ωB97X-D3(BJ) predicts that the transition state of the gas-phase reaction HN(CH3)2 + Si(OH)3(Si(OH)3) → SiH(OH)3 + Si(OH)3(N(CH3)2) (singlet path, step 1 of 2; second reactant: a molecular model of an oxygen vacancy, which is an Si-Si bond; surface modeled: silica) has a silicon–nitrogen distance for the bond that the reaction forms of 1.88 Å and a Si-N Mayer bond order (bond formed by the reaction) of 0.77.

rev-vdW-DF2 predicts that atomic Si adsorbed on Si-terminated C54-TiSi2(111) precovered with 8.8 Si per nm² (1.36 nm² cell) (remark: this method missed its lab check on clean surfaces; the surface itself rearranges) has a shift in adsorption energy vs. the clean surface (positive if weaker) of 0.33 eV.

r²SCAN+rVV10 gives CF₂/fluorinated m-HfO₂(1̄11) (18.3 F nm⁻²) (coverage 0.76 × 10¹⁴ cm⁻², molecular state) (remark: the surface is metastable, as it has a lower form) a shortest C_ads–Hf_surf bond distance of 2.49 Å and a maximum adsorption-induced C–F bond length change of -0.029 Å.

transition-state theory on rev-vdW-DF2//r²SCAN+rVV10 predicts that the reaction O-H* + Hf(NMe2)4 → O-Hf(NMe2)3* + HNMe2 (Hf(NMe2)4 = tetrakis(dimethylamido)hafnium) at a full inhibitor layer of butylphosphonic acid (bound by BuPO3H2 + OH* → PC4H10O3* + H2O; 5.6 per nm²), less one molecule per cell, on Cu native-oxide surrogate, Cu₂O(100) with 5.6 bridging OH per square nanometer (1.43 nm² supercell, gas pressure 10 Pa) (remark: not checked against measurements; a surface atom is drawn up, over an unknown barrier; from a constrained structure, not a true saddle; the final products' energy is unknown; the reference layer relaxed to a lower form; with estimated vibrations) has a log10 of the net turnover frequency in s⁻¹ at 150 °C, neglecting competing reactions of -87.1, a log10 of the net turnover frequency in s⁻¹ at 250 °C, neglecting competing reactions of -71.5 and a log10 of the net turnover frequency in s⁻¹ at 350 °C, neglecting competing reactions of -60.9.

scalar-relativistic LDA gives an isolated system of one neutral tellurium atom and one neutral iridium atom (lowest electronic state found, relative to the separated-atom limit) (remark: not checked against measurements) an interatomic potential at 0.9 Å of 496.9 eV, an interatomic potential at 1 Å of 313.3 eV and an interatomic potential at 1.1 Å of 199.6 eV.

ωB97M-V//ωB97X-D3(BJ) predicts that the gas-phase reaction C6H5NH2 + Si(OCH3)(OSiH3)3 → CH3OH + Si(OSiH3)3(NHC6H5) (second reactant: a molecular model of a methoxy group; surface modeled: silica) has a transmission coefficient κ (Eckart tunneling, highest TS, 100 °C) of 1, a transmission coefficient κ (Eckart tunneling, highest TS, 200 °C) of 1, a transmission coefficient κ (Eckart tunneling, highest TS, 300 °C) of 1 and a transmission coefficient κ (Eckart tunneling, highest TS, 400 °C) of 1.

HSE06 at r²SCAN's lattice gives B-site C neighboring B-site C in cubic BN (charge state +1, Cs symmetry) a minimum C-N bond distance at the defect site of 1.422 Å and a mean bond length d_C–N over 3 bonds of the defect C whose shortest bond to N is the longer of the two of 1.452 Å.

PBEsol predicts that Ta-site vanadium in theta-TaN (space group P6̄m2) (remark: a doubtful electronic state; not checked against measurements) has a formation energy relative to the unstrained crystal at -1.5% hydrostatic volume strain of -133 meV, a formation energy relative to the unstrained crystal at +1.5% hydrostatic volume strain of 125 meV, a change in defect formation energy at -2% biaxial strain in the (001) plane of -259 meV, a change in defect formation energy at +2% biaxial strain in the (001) plane of 202 meV, a formation energy relative to the unstrained crystal at -1% strain under [100] uniaxial stress of -43 meV and a formation energy relative to the unstrained crystal at +1% strain under [100] uniaxial stress of 38 meV.

r²SCAN predicts that an O atom (bonded to 1 In, 1 Ga and 2 Zn; 3.28 Å from the defect) at an O vacancy (charge 0; the missing O was bonded to 1 In, 1 Ga and 1 Zn; nearest metals Ga at 1.8 Å, In at 2.1 Å, Zn at 2.4 Å, Ga at 2.8 Å and Ga at 3.2 Å) in InGaZnO₄ in the amorphous phase (remark: such values missed their lab check; a learned potential made the glass; it may ionize in a larger cell) has a C_Q(¹⁷O) of 1.77 MHz and an asymmetry parameter η of the electric field gradient tensor of 0.79.

r²SCAN-D4//PBE0-D3(BJ) predicts that the gas-phase reaction BMe2(CF3) → BMe2 + CF3 (remark: not checked against measurements) has a reaction enthalpy for bond cleavage at 298 K of 407.5 kJ/mol.

PBEsol ΔSCF on r²SCAN+rVV10 geometries predicts that a C atom (bonded to 3 H and C; one of 4 alike) of gaseous tetraethoxotitanium (Ti(OEt)4) (isolated molecular species) has a C 1s core ionization energy (vacuum-level reference, calibrated using one measured peak) of 290.41 eV and a C 1s CLS relative to C coordinated to 4 H in an isolated CH₄ molecule of -0.43 eV.

CCSD(T)//ωB97X-D3(BJ) predicts that the gas-phase ion-pair formation e⁻ + As(NMe2) → As⁻ + NMe2⁺ + e⁻ (remark: not checked against measurements; a ground state's spin is unsure; the ion is taken intact, though it has a lower isomer) has a thermodynamic threshold (T = 0 K) of 10.33 eV.

B2GP-PLYP-D3(BJ)//ωB97X-D3(BJ) gives the gas-phase dissociation MoCp2(OH)2 → MoCp2(OH) + OH (remark: not checked against measurements) a D_0 of 3.07 eV.

r²SCAN with semicore states predicts that a Zn atom (bonded to 5 O at 1.96 to 2.22 Å) in amorphous In-Ga-Zn oxide (In:Ga:Zn = 2:1:2) (defect-free, quenched sample 2) (remark: such values missed their lab check; a learned potential made the glass) has a ⁶⁷Zn quadrupolar coupling constant C_Q of 15.0 MHz.

rev-vdW-DF2 gives the AbA CaC AbA CaC AbA stacking polytype of 5-layer WS₂ (sites labeled bottom to top, uppercase for anions and lowercase for cations) (remark: not checked against measurements) a VBM energy with the top-side vacuum level set to zero of -5.386 eV and a conduction band edge Ec relative to the vacuum level on the upper side of -4.302 eV.

PBE0-D3(BJ) gives gaseous WOBr4 a distance from the W center to the coordinated Br atom of 2.44 Å, a distance from the W center to the coordinated O atom of 1.661 Å, a central-atom W partial charge, IAO scheme of 1.39 e and a QTAIM charge on the central W atom of 2.41 e.

harmonic transition-state theory on r²SCAN+rVV10//rev-vdW-DF2 gives loss of one H atom from adsorbed CH₂CNCH₂ to the surface, forming CH₂CNCH* and H*, on Al-terminated RuAl(100) (remark: the same calculation in rev-vdW-DF2 missed its lab check on barriers; the barrier may be too low, as DFT didn't follow the whole path) a 200 °C forward rate constant, log10(k/s⁻¹) of -3.7, a 300 °C forward rate constant, log10(k/s⁻¹) of -0.7, a 400 °C forward rate constant, log10(k/s⁻¹) of 1.4 and a log₁₀(k_−1/s⁻¹), reverse step, per site with θ = 1 for each reacting adsorbate, T = 300 °C of 7.8.

r²SCAN+rVV10 gives H₂O₂ on clean anatase TiO₂(101) (coverage 0.86 × 10¹⁴ cm⁻², molecular state) an electronic adsorption energy ΔE_ads, exothermic negative of -1.09 eV.

scalar-relativistic Hartree-Fock predicts that an isolated system of one neutral lanthanum atom and one neutral thallium atom (lowest-energy electronic solution found, head-on encounter, energy as ECM) (remark: not checked against measurements) has a distance of closest approach r0 at E = 300 eV of 1.055 Å, a distance of closest approach r0 at E = 1000 eV of 0.792 Å and a distance of closest approach r0 at E = 3000 eV of 0.581 Å.

r²SCAN+rVV10 gives a substrate-free Hf₀.₅Zr₀.₅O₂ film with a thickness of 8 cation layers, cut parallel to the (011) plane of the polar Pca21 crystal (polar c axis, alternating Hf and Zr planes, 1×2 supercell, 1 OH⁻ adsorbed on the positive surface and 1 H⁺ on the negative surface per 75 Å² cell) (remark: not checked against measurements) a cation interlayer relaxation Δd_7,8 vs. bulk (counted from the P+ surface) of -13.9 %.

scalar-relativistic r²SCAN predicts that an isolated system of one neutral neon atom and one neutral krypton atom (lowest electronic state found, relative to the separated-atom limit) (remark: this method missed its lab check on noble gases' repulsion below 80 eV) has an interatomic potential at 2.8 Å of 0.075 eV and an interatomic potential at 3 Å of 0.023 eV.

ωB97M-V//ωB97X-D3(BJ) predicts that gaseous Ni(OH)(Me-amd)⁺ (quartet, cation of: (N,N'-dimethylacetamidinato)(hydroxo)nickel) (remark: the doublet is spin-contaminated, so the true gap may differ much; a ground state's spin is unsure) has a ΔE_elec (doublet − quartet) of 0.06 eV.

DD-PBE0 gives an O vacancy in amorphous In-Zn oxide (In:Zn = 1:5) (150-atom sample no. 6, Fermi level at the conduction band minimum, against ½O2) (remark: a learned potential made the glass; not checked against measurements; corrected for the glass's own relaxation) a formation energy of the energetically most favourable site, charge +2 of 2.57 eV and a formation energy of the energetically most favourable site, charge 0 of 2.45 eV.

RPBE predicts that W5 cluster on Ta(110) (not reacted with the substrate) (remark: the same calculation in r2SCAN+rVV10 missed its lab check) has an energy of the heaped or upright form less the flat-lying form of 1.35 eV.